Simulation summary

Task: estimate the r2SCAN+SOC result for a neutral Si vacancy defect (next to 5 Nb, 3 Si and 2 Ta) in monoclinic Nb4Si5Ta2 (space group No. 15) (44 atoms per supercell).
Answer: density of states within about 0.4 eV of the Fermi level 0.460 states/eV per atom

Q: What does DFT (LDA) give for triclinic Al2Ga2Se3Te3 (space group No. 1) (remark: doubtful: it includes the strain energy of another functional's geometry)?
A: The energy of mixing from GaAlTe3 and GaAlSe3 in the Cc structure is 20.34 meV/atom.